Computed values

* gas-phase dissociative electron attachment e⁻ + MoO2Me → MoO2⁻ + CH3: CCSD(T)//ωB97X-D3(BJ) (remark: not checked against measurements; some of this molecule's thresholds have a large triples correction) thermodynamic threshold energy at 0 K 0.95 eV
* Si(001)-(2×1):Cl surface (termination intact outside the sites involved), band of the Si-Cl stretch of Cl bonded to Si (one mode per cell) at the reacting site after the step AsCl3(g) → AsCl2* + Cl* (at the two atoms of one dimer (bare Si and bare Si)), supercell cross-section 2.4 nm²: GGA-PBEsol (remark: not checked against measurements; the product may have lower forms) IR intensity per cell with the field normal to the surface 7.4 km/mol
* gaseous methylgallium (GaMe), Ga atom (bonded to C), isolated molecule: r2SCAN ΔSCF on r2SCAN+rVV10 geometries (remark: its lab check passed, but lacked some of these elements; its calibration, in a metal, may not carry over) Ga 2p3/2 XPS binding energy on the vacuum scale with single-line experimental calibration 1124.34 eV
* amorphous mixed oxide of indium, gallium and zinc in the atomic proportions 4:1:1, O atom (bonded to 1 In and 3 Zn; 2.74 Å from the defect) at an O vacancy (charge +2; the missing O was bonded to 1 In, 1 Ga and 2 Zn; nearest metals In at 2.3 Å, Zn at 2.4 Å, Zn at 2.5 Å, Ga at 3.1 Å and Zn at 3.2 Å): HSE06 on r2SCAN geometries (remark: such values missed their lab check; a learned potential made the glass; includes a lasting rearrangement of the glass) ¹⁷O quadrupole coupling constant (C_Q) 2.39 MHz
* the gas-phase reaction Nb(NtBu)H3 → Nb(NtBu)H2 + H: a collision-limit estimate on r2SCAN-D4//PBE0-D3(BJ) (remark: not checked against measurements) log10(k∞,max/s⁻¹) at 200 °C -15.1, log10(k∞,max/s⁻¹) at 300 °C -9.4, log10(k∞,max/s⁻¹) at 400 °C -5.5
* missing N atom near the interface of amorphous Al$_2$O$_3$ with amorphous Si$_3$N$_4$, distance to interface 2 = 0.2 Å, in a-Si$_3$N$_4$, nearest neighbors 2 × Al, 2 × Si: HSE (remark: one site in one model; the defect moves or rebonds away from this site; includes a wider rearrangement of the stack; not converged with the cell's size; this method missed its lab check) effective correlation energy U (negative for negative-U behavior), charge state +2 -2.09 eV
* Ru(0001) with 1.0 F per nm² on its terrace, etch step *RuOF + *F → RuOF2(g) (the Ru is an adatom, and takes F from the terrace), 1.01 nm² cell: rev-vdW-DF2//r2SCAN+rVV10 (remark: not checked against measurements; its electronic state is in doubt) reaction barrier 0.42 eV
* ZB gallium arsenide, As$_{\mathrm{Ga}}$-H$_{\mathrm{i}}$ pair, q = +1: r²SCAN (remark: such values missed their lab check, which had only other elements; one k-point can split like atoms by about 0.3 eV) initial-state Ga 2p BE shift vs. the perfect crystal (avg. of 3 atoms, 2.6 Å from defect center) 0.13 eV, initial-state Ga 2p BE shift vs. the perfect crystal (avg. of 5 atoms, 4.6 Å from defect center) 0.32 eV, initial-state Ga 2p BE shift vs. the perfect crystal (avg. of 3 atoms, 4.8 Å from defect center) 0.17 eV
* FeB-type titanium monosilicide in Pnma: rev-vdW-DF2 (remark: not checked against measurements) Gibbs formation energy at 200 °C, harmonic phonons -0.736 eV per atom, Gibbs formation energy at 300 °C, harmonic phonons -0.731 eV per atom, Gibbs formation energy at 400 °C, harmonic phonons -0.726 eV per atom
* the gas-phase dissociative electron attachment e⁻ + SiCl2(NMe3) → SiCl(NMe3) + Cl⁻: ωB97M-V//ωB97X-D3(BJ) (remark: not checked against measurements) thermodynamic threshold energy at 0 K 0.97 eV
* the reaction SiH4* → SiH3* + H* on Ru/Si-terminated CsCl-type RuSi(110): RPBE//rev-vdW-DF2 (remark: it probably has a faster way to split) intrinsic activation energy of the surface step, from the adsorbed reactant 0.41 eV, TS energy vs. gas-phase reactant -0.53 eV
* gaseous TeOCl, name: chlorooxotellurium: binary-encounter-Bethe (BEB) theory on Hartree-Fock orbitals with an ωB97M-V threshold (remark: not checked against measurements) maximum of the total ionization cross section σ$_{ion}$(E) for electron collisions 8.54 Å², electron impact energy at maximum σ$_{ion}$ 71 eV
* Mo(NH2)(PF3) adsorbed on Mo/N-terminated β-Mo2N(001): rev-vdW-DF2 (remark: this method missed its lab check; some starts fell apart, so it may be short-lived) E$_f$ [Mo(s)/HF(g)/PH$_3$(g)/NH$_3$(g)/H$_2$(g) references] -2.64 eV
* dissociation of PFBr⁻ into PBr⁻ and F in the gas phase: ωB97M-V//ωB97X-D3(BJ) (remark: not checked against measurements) energy of dissociation at 0 K 4.93 eV
* electron-attachment-induced NH$_3$ loss from gas-phase AlH$_3$(NH$_3$) giving AlH$_3$⁻: r2SCAN-D4//ωB97X-D3(BJ) (remark: not checked against measurements) thermodynamic threshold energy at 0 K 0.62 eV
* tetragonal NbAs (niobium arsenide) in I4$_1$md, freestanding 1.77-nm-thick (001)-oriented thin film, asymmetric slab of 12 atomic layers, ordered F adlayer (8.3 atoms/nm²) on the Nb-terminated top surface, 300 K, transport along the higher-conductivity in-plane <100> direction: r²SCAN (remark: not checked against measurements; for the clean film: magnetic here, unlike the bulk, perhaps spuriously) G$_{bal}$/G$_{bal}$,clean along the same crystal direction 1.50